[DFT (PBEsol)] Fr2ScInBr6 (Fm-3m, no. 225), lead on the indium site (PbIn), 1-in-4 replacement: total spin magnetic moment of the cell = 1.001 μB, largest on-site spin moment = 0.157 μB
[DFT (PBEsol)] wolframite NiWO4, arsenic on the tungsten site (AsW), 12.5% As doping (remark: not the ground state): total spin magnetic moment of the cell = 15.06 μB, largest on-site spin moment = 1.483 μB
[DFT (r2SCAN)] InPO4 (I41/amd, no. 141), neutral oxygen vacancy (VO), 36 atoms per supercell, pure elements as reference: ΔE_f = 4.73 eV
[SevenNet-l3i5 (machine-learned potential)] CsKGeF6 (C2, no. 5): V/N = 22.2 Å3/atom